First-principles data

crystal  symmetry  theory  result
CdRhF5  C2/c  DFT-r2SCAN  field gradient Vzz (Cd) -6.74 ×10²¹ V/m²; field gradient's asymmetry (Cd) 0.23; field gradient Vzz (Rh) -8.86 ×10²¹ V/m²; field gradient's asymmetry (Rh) 0.79
Bi2Pd5Ba  Immm, No. 71  DFT-r2SCAN  field gradient Vzz (Ba) 4.67 ×10²¹ V/m²; field gradient's asymmetry (Ba) 0.11; quadrupole coupling size (Ba) 26.6 MHz; highest NQR line (Ba) 13.3 MHz; field gradient Vzz (Bi) -43.6 ×10²¹ V/m²; field gradient's asymmetry (Bi) 0.76
NiCoCaB2  I-4m2, No. 119  DFT-r2SCAN  field gradient Vzz (B) 0.87 ×10²¹ V/m²; field gradient's asymmetry (B) 0.42; quadrupole coupling size (B) 0.856 MHz; highest NQR line (B) 0.440 MHz
RhNb3C  Cmcm, No. 63  DFT-r2SCAN  field gradient Vzz (Rh) -9.94 ×10²¹ V/m²; field gradient's asymmetry (Rh) 0.96; field gradient Vzz (C) 0.35 ×10²¹ V/m²; field gradient's asymmetry (C) 0.02
InCa2SbN  P4/mmm, No. 123  DFT-r2SCAN  field gradient Vzz (N) 8.66 ×10²¹ V/m²; field gradient's asymmetry (N) 0.00; quadrupole coupling size (N) 4.28 MHz; highest NQR line (N) 3.21 MHz
AlRhSc  Imma, No. 74  DFT-r2SCAN  field gradient Vzz (Al) -1.73 ×10²¹ V/m²; field gradient's asymmetry (Al) 0.57; quadrupole coupling size (Al) 6.15 MHz; highest NQR line (Al) 1.75 MHz
CoTiSi  P-62m, No. 189  DFT-r2SCAN  field gradient Vzz (Ti) 1.31 ×10²¹ V/m²; field gradient's asymmetry (Ti) 0.63; quadrupole coupling size (Ti) 7.84 MHz; highest NQR line (Ti) 1.61 MHz; field gradient Vzz (Si) 1.43 ×10²¹ V/m²; field gradient's asymmetry (Si) 0.88
C6H7AgN2O2S  P21/c, No. 14  r²SCAN+rVV10  field gradient Vzz (Ag) -21.2 ×10²¹ V/m²; field gradient's asymmetry (Ag) 0.13; field gradient Vzz (S) 2.21 ×10²¹ V/m²; field gradient's asymmetry (S) 0.67; quadrupole coupling size (S) 3.71 MHz; highest NQR line (S) 1.99 MHz
Pd3TiSr2Sb4  P-4m2, No. 115  DFT-r2SCAN  field gradient Vzz (Sr) 1.35 ×10²¹ V/m²; field gradient's asymmetry (Sr) 0.48; quadrupole coupling size (Sr) 9.96 MHz; highest NQR line (Sr) 1.63 MHz; field gradient Vzz (Ti) 0.22 ×10²¹ V/m²; field gradient's asymmetry (Ti) 0.00
LiCl5  Cm, No. 8  r²SCAN+rVV10  field gradient Vzz (Li) 0.133 ×10²¹ V/m²; field gradient's asymmetry (Li) 0.13; quadrupole coupling size (Li) 0.128 MHz; highest NQR line (Li) 0.064 MHz
Ti2GeO6  P42/mnm  DFT-r2SCAN  field gradient Vzz (Ti) -2.16 ×10²¹ V/m²; field gradient's asymmetry (Ti) 0.75; quadrupole coupling size (Ti) 12.9 MHz; highest NQR line (Ti) 2.60 MHz; field gradient Vzz (Ge) 4.08 ×10²¹ V/m²; field gradient's asymmetry (Ge) 0.36
YAlSn  Cmcm  DFT-r2SCAN  field gradient Vzz (Y) 1.70 ×10²¹ V/m²; field gradient's asymmetry (Y) 0.51; field gradient Vzz (Al) -1.77 ×10²¹ V/m²; field gradient's asymmetry (Al) 0.85; quadrupole coupling size (Al) 6.26 MHz; highest NQR line (Al) 1.70 MHz
ZrYbAs2  R-3m, No. 166  DFT-r2SCAN  field gradient Vzz (Zr) -1.86 ×10²¹ V/m²; field gradient's asymmetry (Zr) 0.00; quadrupole coupling size (Zr) 7.91 MHz; highest NQR line (Zr) 2.37 MHz; field gradient Vzz (As) -0.69 ×10²¹ V/m²; field gradient's asymmetry (As) 0.00
ScMn7Fe5  Cm  DFT-r2SCAN  field gradient Vzz (Sc) 0.94 ×10²¹ V/m²; field gradient's asymmetry (Sc) 0.36; quadrupole coupling size (Sc) 4.99 MHz; highest NQR line (Sc) 1.06 MHz
Ni12Cr3Ti  P4/mmm, No. 123  DFT-r2SCAN  field gradient Vzz (Ti) -0.10 ×10²¹ V/m²; field gradient's asymmetry (Ti) 0.00; quadrupole coupling size (Ti) 0.618 MHz; highest NQR line (Ti) 0.133 MHz
Al4Sc2Sr6O15  C2, No. 5  DFT-r2SCAN  field gradient Vzz (Sc) 3.14 ×10²¹ V/m²; field gradient's asymmetry (Sc) 0.70; quadrupole coupling size (Sc) 16.7 MHz; highest NQR line (Sc) 3.39 MHz
tungsten trioxide (WO3)  P63cm, No. 185  DFT-r2SCAN  field gradient Vzz (W) 16.2 ×10²¹ V/m²; field gradient's asymmetry (W) 0.93
In4Tl3NaI8  R-3m, No. 166  r²SCAN+rVV10  field gradient Vzz (Na) -0.014 ×10²¹ V/m²; field gradient's asymmetry (Na) 0.00; quadrupole coupling size (Na) 0.036 MHz; highest NQR line (Na) 0.018 MHz; field gradient Vzz (Tl) 1.21 ×10²¹ V/m²; field gradient's asymmetry (Tl) 0.91
NbRb7As4  Pmn21, No. 31  r²SCAN+rVV10  field gradient Vzz (Nb) 1.30 ×10²¹ V/m²; field gradient's asymmetry (Nb) 0.58; quadrupole coupling size (Nb) 10.0 MHz; highest NQR line (Nb) 1.63 MHz
LaTlGeS4  P21/m, No. 11  r²SCAN+rVV10  field gradient Vzz (Ge) -3.02 ×10²¹ V/m²; field gradient's asymmetry (Ge) 0.48; quadrupole coupling size (Ge) 14.3 MHz; highest NQR line (Ge) 2.34 MHz
PdRhTi  P63/mmc, No. 194  DFT-r2SCAN  field gradient Vzz (Ti) 2.89 ×10²¹ V/m²; field gradient's asymmetry (Ti) 0.00; quadrupole coupling size (Ti) 17.3 MHz; highest NQR line (Ti) 3.70 MHz; field gradient Vzz (Rh) 7.39 ×10²¹ V/m²; field gradient's asymmetry (Rh) 0.00
AlIr3Y2  R-3m, No. 166  DFT-r2SCAN  field gradient Vzz (Y) 2.63 ×10²¹ V/m²; field gradient's asymmetry (Y) 0.00; field gradient Vzz (Al) -2.77 ×10²¹ V/m²; field gradient's asymmetry (Al) 0.00; quadrupole coupling size (Al) 9.80 MHz; highest NQR line (Al) 2.94 MHz
CaAgGa  P-6m2  DFT-r2SCAN  field gradient Vzz (Ca) -0.41 ×10²¹ V/m²; field gradient's asymmetry (Ca) 0.00; quadrupole coupling size (Ca) 0.403 MHz; highest NQR line (Ca) 0.086 MHz; field gradient Vzz (Ag) 14.3 ×10²¹ V/m²; field gradient's asymmetry (Ag) 0.00
ZnIr2V  P4/mmm, No. 123  DFT-r2SCAN  field gradient Vzz (V) 0.45 ×10²¹ V/m²; field gradient's asymmetry (V) 0.00; quadrupole coupling size (V) 0.571 MHz; highest NQR line (V) 0.122 MHz; field gradient Vzz (Zn) -0.86 ×10²¹ V/m²; field gradient's asymmetry (Zn) 0.00